Ca₄MgNi₃Si₈O₂₄ (C2)
functional: r2SCAN+U
remark: without LO-TO splitting
highest zone-center phonon: 1061 cm⁻¹

Sr3SeS2 (P-3m1)
functional: r2SCAN+rVV10
remark: without LO-TO splitting
highest zone-center phonon: 262 cm⁻¹